DFT results

## gaseous Hf(MeCp)2Me(OMe), name: methoxo(methyl)bis(methylcyclopentadienyl)hafnium
ωB97M-V without VV10//ωB97X-D3(BJ) results
remark: not checked against measurements
mean electronic polarisability at zero frequency: 28.8 Å^3

## PH3(ads) → PH2(ads) + H(ads) on the Ir(111) surface
rev-vdW-DF2 results
remark: this method missed its lab check; the saddle is mainly another motion than the bond's breaking
activation barrier relative to the adsorbed reactant: 0.29 eV
transition-state energy referenced to the vapour-phase reactant: -1.62 eV

## CH3N(CH2)CHC(CH2)O* + O* -> CH2N(CH2)CHC(CH2)O* + OH* on Cu (111)
rev-vdW-DF2 results
remark: this method missed its lab check
ΔE‡ from the separately adsorbed reactants: 0.54 eV

## gaseous GaH2(SiMe3)
PBE0-D3(BJ) results
molecular dipole: 1.34 D
E(HOMO): -6.84 eV
theoretical HOMO–LUMO gap: 5.02 eV
zero-point energy (ZPE): 325.2 kJ mol⁻¹
standard absolute molar entropy, 298 K: 415 J/(mol K)
harmonic frequency of the strongest IR band: 1921 cm⁻¹

## formation of Zn(C2H5)* and hfac* from Zn(C2H5)(hfac)* on the Rh(111) substrate, hfac: hexafluoroacetylacetonate
rev-vdW-DF2 results
remark: this method missed its lab check
activation barrier relative to the adsorbed reactant: 0.18 eV
transition-state energy referenced to the vapour-phase reactant: -2.39 eV

## hydroxylated m-HfO2(-111) slab with 2.3 singly coordinated and 2.3 bridge-bonded OH groups per nm² of surface, F atom (bonded to W, and to Hf of the surface; one of 3 alike) of intact adsorbed WF6, coverage 0.76 per nm²
r2SCAN on r2SCAN+rVV10 geometries results
Q_Bader of F (ground state): -0.71 e
QTAIM charge of F in the presence of the core hole, including the hole's charge: -0.03 e
ΔN_Bader of the adsorbate (core-hole state minus ground state, overestimates charge transfer): 0.22
max–min spread in initial-state F 1s chemical shifts among like atoms: 0.29 eV

## MoOF3 adsorbed on Mo(110)
rev-vdW-DF2 results
adsorption-induced change in zero-point energy: 0.04 eV
net adsorbate charge (Bader partitioning of the electron density): -1.30 e
adsorbate-induced work function change, one adsorbate per 1.12 nm²: 0.50 eV
largest harmonic frequency of the adsorbed species: 664 cm⁻¹

## amorphous Al2O3 with 7.2 OH per nm², reaction OH* + pyrrole → NC4H4* + H2O, 1.11 nm² cell, gas at 10 Pa
transition-state theory on rev-vdW-DF2//r2SCAN+rVV10 results
remark: this method missed its lab check on sticking probabilities; includes a surface proton's move; one patch of a glass that a learned potential made; other bonds change too; the slab has a lower form
base-10 logarithm of the per-site net rate in s⁻¹ at 150 °C, assuming no competing reactions: -8.9
base-10 logarithm of the per-site net rate in s⁻¹ at 250 °C, assuming no competing reactions: -6.6
base-10 logarithm of the per-site net rate in s⁻¹ at 350 °C, assuming no competing reactions: -5.0
base-10 logarithm of the per-site net rate in s⁻¹ at 450 °C, assuming no competing reactions: -3.9

## gaseous Mo(C4H6)(CO)2⁺, doublet, cation of: (butadiene)dicarbonylmolybdenum
ωB97M-V//ωB97X-D3(BJ) results
remark: a ground state's spin is unsure
ΔE_elec (quartet − doublet): 0.14 eV

## amorphous Si3N4 with 4.3 NH2 and 4.3 NH per nm², etch step (*N)3SiF + HF(g) + NH3(g) → (*N)2SiF2 + *NH + NH3(g) (HF breaking the Si-N back bond, with NH3 as the proton's relay), at the Si that starts bonded to F at 1.60, N at 1.73, N at 1.76 and N at 1.78 Å, whose 1.73 Å bond breaks, 1.16 nm² cell
RPBE//r2SCAN+rVV10 results
remark: r2SCAN+rVV10 missed its lab check on barriers; a higher saddle may lie on the way; its edge-sharing tetrahedra may be unusually reactive; one patch of a glass that a learned potential made; one site of one small amorphous model; other bonds change too; the surface is metastable, as it has a lower form
ΔE‡ relative to the adsorbed reactants: 1.35 eV
energy of the transition state with respect to the infinitely separated reactants: 0.65 eV
reverse activation energy from an intermediate: 0.69 eV
overall energy barrier (largest increase from any state to a subsequent one, including desorption): 1.55 eV

## amorphous InGaZnO4 (a-InGaZnO4), O atom (bonded to 1 In and 2 Zn; to 1 In and 3 Zn without the defect; 3.69 Å from the defect) at an O vacancy (charge +2; the missing O was bonded to 1 In, 1 Ga and 1 Zn; nearest metals In at 1.7 Å, Zn at 2.1 Å, Zn at 3.0 Å, Ga at 3.1 Å and Ga at 3.4 Å)
r2SCAN results
remark: not checked against measurements; a learned potential made the glass; includes a lasting rearrangement of the glass; without the cell's charged background, about 0.2 eV higher per unit of positive charge; with the core hole its sign may differ
O 1s binding energy shift in the initial-state approximation, relative to the O mean in the pristine film: -0.75 eV
initial-state O 1s core-level binding energy shift relative to the same atom in the defect-free structure: -0.29 eV

## In_2 on O-terminated TiN(111), O filling every site of the next N layer, lowest flat-lying form
r2SCAN+rVV10 results
remark: an idealized termination
minimum In-In interatomic distance in the cluster: 3.83 Å
minimum distance to surface O atoms: 2.35 Å
Q_Bader of the cluster: 1.61 e
Hirshfeld net spin population N↑ − N↓ of the cluster: 0.0 μ_B
cluster–substrate binding energy excluding the relaxation of the detached cluster (positive = bound): 4.29 eV

## isolated neutral V–Br atom pair, lowest electronic state found, head-on collision, by centre-of-mass energy
scalar-relativistic MP2 results
remark: not checked against measurements; less sure, as one determinant describes the pair poorly
distance of closest approach at 1 eV: 1.752 Å
distance of closest approach at 3 eV: 1.677 Å
distance of closest approach at 10 eV: 1.515 Å

## amorphous InGaZnO_x (In/Ga/Zn molar ratio 2/1/1), Ga atom (bonded to 4 O; 3.90 Å from the defect) at interstitial H (charge +1; as a hydroxyl; nearest metals Ga at 2.5 Å, In at 2.7 Å, In at 3.0 Å, In at 3.3 Å and Zn at 3.5 Å)
LAK on r2SCAN geometries results
remark: such values missed their lab check; a learned potential made the glass; the sign means little, as η is near 1
gallium-71 quadrupolar coupling C_Q: -13.1 MHz

## B4C (boron carbide) (space group Cm), Cu_i
G₀W₀@r2SCAN + r2SCAN relaxation energies results
remark: a lower state may be missing; less sure for a partly filled d or f shell; the host's gap may be too narrow; not converged with the cell's size; not checked against measurements
trap level E_t − E_v (+1/−1): 3.08 eV

## W (space group Im-3m), free-standing 0.46 nm thick (111) film, 5 atomic layers
r2SCAN results
remark: not checked against measurements
excess energy with respect to bulk at 0 K: 1.631 eV per atom
surface excess energy based on nominal area at 0 K: 3.75 J/m2

## zinc-blende silicon carbide, B_i, charge +3
r2SCAN results
direction-independent on-site spring constant k of boron: 11.6 eV/Å²

## gas-phase reaction Cd(OMe)2 → CdH(OMe) + HCHO
transition-state theory on PBE0-D3(BJ) results
remark: not checked against measurements
log10 of the HPL rate constant k∞ in s⁻¹ at 200 °C: -3.2
log10 of the HPL rate constant k∞ in s⁻¹ at 300 °C: -0.4
log10 of the HPL rate constant k∞ in s⁻¹ at 400 °C: 1.7

## tetragonal P42/nmc ZrO2 with Yb substituting 12.5% of the cation sites and charge-compensating vacancies on 3.12% of the O sites, stress-free, one quasi-random Zr28Yb4O62 cell
LDA results
remark: not checked against measurements
pseudocubic short-axis length: 5.054 Å
median of the three pseudocubic lattice parameters: 5.062 Å
longest pseudocubic lattice parameter: 5.078 Å

## the gas-phase dissociative ionization e⁻ + MoF4Cl2 → MoF4Cl⁺ + Cl + 2 e⁻
r2SCAN-D4//ωB97X-D3(BJ) results
remark: not checked against measurements
minimum energy thermochemically required for the reaction at 0 K: 11.67 eV

## gaseous SiI(OMe)2, name: iododimethoxosilicon
ωB97M-V without VV10//ωB97X-D3(BJ) results
μ_tot: 0.80 D

## amorphous InGaZnO_x (In/Ga/Zn molar ratio 5/1/6), In atom (bonded to 5 O at 2.06 to 2.22 Å), defect-free, quenched sample 1
r2SCAN results
remark: such values missed their lab check, which had only other elements; a learned potential made the glass
¹¹⁵In nuclear quadrupole coupling constant (C_Q): -238 MHz
asymmetry η_Q of the quadrupole coupling tensor: 0.54

## gas-phase dissociation ZrCl2(OiPr)⁺ → ZrCl2 + OiPr⁺ (rearranged)
ωB97M-V//ωB97X-D3(BJ) results
remark: not checked against measurements
ΔE_diss(0 K): 3.89 eV

## aqueous equilibrium [Sc(H2O)7]³⁺ + NH3 ⇌ [Sc(NH3)(H2O)7]³⁺
ωB97M-V/SMD//B3LYP-D4 with 12 explicit outer waters results
remark: this method missed its lab check; the method's mean absolute error on like measurements is 1.8 log units
log₁₀ K_bind (25 °C): 2.2
ΔG°_rxn(25 °C): -12.6 kJ mol⁻¹